Simulation summary

| Crystal | System | Functional | Remark | 0 K thermochemical limit for the reaction [eV] |
|---|---|---|---|---|
| the gas-phase dissociative electron attachment e⁻ + Ta(NH2)2 → Ta(NH2)⁻ + NH2 | - | ωB97M-V//ωB97X-D3(BJ) | not checked against measurements | 4.22 |
| gas-phase dissociative electron attachment e⁻ + SeH(vinyl) → Se(vinyl)⁻ + H | - | CCSD(T)//ωB97X-D3(BJ) | not checked against measurements | 1.03 |
| dissociative electron attachment to gas-phase Be(OH)2 producing Be(OH)⁻ and OH | - | CCSD(T)//ωB97X-D3(BJ) | not checked against measurements | 5.13 |
| the gas-phase dissociative ionization e⁻ + MoO(Me-amd)2 → MoO(Me-amd)⁺ + Me-amd + 2 e⁻ | Me-amd: N,N'-dimethylacetamidinato | r2SCAN-D4//ωB97X-D3(BJ) | not checked against measurements | 10.82 |